Computed values

Crystal; Space group; Method; Remark; Heat of formation [eV/atom]; lab value
hexagonal SiPb; P6₃/mmc; r2SCAN; -; 0.61; -
orthorhombic Eu₂Pd₅Sn₄; Cmce; PBE+U; -; -0.65; -
cubic Cu₄OsN₄; P4̄3m; PET-OMat-S (machine-learned potential); -; 0.58; -
hexagonal indium antimonide (InSb); P6̄m2; LDA; -; 0.11; InSb (zincblende, F-43m): formation enthalpy = -30.5 kJ/mol, or -0.158 eV/atom (300 K)
orthorhombic ordered Sc₀.₅In₀.₅N; Amm2; PBE; -; -0.76; -
TiCr3S6; R3; r2SCAN; doubtful; -1.16; -
monoclinic ordered W₀.₂₅Mo₀.₇₅O₃; Pm; LDA; doubtful: it includes the strain energy of another functional's geometry; -2.26; -
high quartz (silica); -; rSCAN; doubtful: it includes the strain energy of another functional's geometry; -3.06; SiO2 (phase not stated): formation enthalpy = -910.9 kJ/mol (298 K)
AgZn2InTe4; I-42m; PBEsol; -; -0.30; -
Pb2BiTaO6; Fm-3m; r2SCAN; doubtful: it includes the strain energy of another functional's geometry; -1.80; -
tetragonal scandium niobate (ScNbO₄); P4̄m2; PW91; doubtful: it includes the strain energy of another functional's geometry; -3.01; -
monoclinic Sc₃InAl₂N₆; C2; r2SCAN; -; -1.48; -
monoclinic CoNiGeSi; Pm; LDA; doubtful: it includes the strain energy of another functional's geometry; -0.49; -
orthorhombic ZnPtO₃; Cmcm; PBE; -; -0.76; -
rhombohedral Ta₃Mo₃Co₇; R3m; BLYP; doubtful: it includes the strain energy of another functional's geometry; -0.06; -
wurtzite BP; P63mc; r2SCAN; -; -0.47; BP (cubic, F-43m): formation enthalpy = -27.6 kcal/mol, or -0.598 eV/atom (298 K)
cubic Li₃La; Pm3̄m; PBEsol; -; 0.31; -
SnZn3O4; P3m1; PBE; doubtful: it includes the strain energy of another functional's geometry; -1.24; -
Sr3CaHF7; Amm2; PBE; doubtful: it includes the strain energy of another functional's geometry; -3.50; -
rhombohedral Bi₂CoFeO₆; R3; PBEsol; -; -1.23; -
MoSn2S6; C2/m; LDA; doubtful: it includes the strain energy of another functional's geometry; -0.51; -
monoclinic PbGeSiN₄; Pm; MACE-MPA-0 (machine-learned potential); -; 0.00; -
tetragonal RbCu₄S₃; P4/mmm; r2SCAN; -; -0.54; -
trigonal CrTiZrN₃; P3m1; LDA; doubtful: it includes the strain energy of another functional's geometry; -1.88; -
GeSiO4; R-3m; r2SCAN; doubtful: it includes the strain energy of another functional's geometry; -2.30; -
InBP2; R3m; MACE-MPA-0 (machine-learned potential); -; 0.16; -
tetragonal Sr₄Bi₂O; I4/mmm; LAK; doubtful: it includes the strain energy of another functional's geometry; -1.59; -
MnRhNiSi; F-43m; PBE; -; -0.39; -
rhombohedral ordered ZnTe₀.₂₅Se₀.₇₅; R3m; LAK; doubtful: it includes the strain energy of another functional's geometry; -0.79; -
trigonal BiGe₂SbSe₅; P3m1; r2SCAN; doubtful: it includes the strain energy of another functional's geometry; -0.25; -
hexagonal ordered Ta₀.₅Nb₀.₅N; P6̄m2; vdW-DF-C09; -; -1.62; -
tetragonal MnCoAl₂; P4/mmm; rVV10; doubtful: it includes the strain energy of another functional's geometry; -0.41; -